formula & system & theory & remark & stable charge state (EF at VBM of orthorhombic Hf₀.₅Zr₀.₅O₂) [e] & most stable charge state for EF at the conduction band minimum of orthorhombic Hf₀.₅Zr₀.₅O₂ [e] \\
\hline
hydrogen at an interstitial site near the junction of orthorhombic-phase Hf₀.₅Zr₀.₅O₂(100) and amorphous SiO₂ & 1.4 Å inside a-SiO₂ from interface 2, coordinated by 1 O (q = +1) or by 1 Hf and 1 Zr (q = -1) & TASK & one site in one model; shallow levels aren't counted; its depth differs with its charge & 1 & -1 \\